First-principles data

At the r²SCAN level, F on P's site in zinc-blende BP (F-43m) (neutral, F relaxed off the site) shows a distance r(F–B) to the nearest B (counting atoms neighbouring F or its initial position) of 1.45 Å, a F–B stretching force constant for the nearest B among the neighbors of F and of its initial site of 14.2 eV/Å², a F–B distance for the 2nd to 4th nearest B atoms among the neighbors of F and of its initial site of 2.46 Å and a longitudinal spring constant between fluorine and its 2nd through 4th nearest boron atoms among the neighbors of its relaxed and initial positions of 0.2 eV/Å².

According to GGA-PBEsol, F on As's site in cubic BAs (F-43m) (charge +1, 1 unpaired electron, F relaxed off the site) (remark: from a small supercell, whose images affect the defect strongly) has a distance r(F–B) to the nearest B (counting atoms neighbouring F or its initial position) of 1.43 Å, a F–B stretching force constant for the nearest B among the neighbors of F and of its initial site of 17.4 eV/Å², a F–B distance for the 2nd to 3rd nearest B atoms among the neighbors of F and of its initial site of 2.64 Å, a F–B stretching force constant for the 2nd to 3rd nearest B atoms among the neighbors of F and of its initial site of -0.3 eV/Å², a F–B distance (4th nearest B among the neighbors of F and of its original site) of 2.67 Å and a F–B stretching force constant for the 4th nearest B among the neighbors of F and of its initial site of 0.1 eV/Å².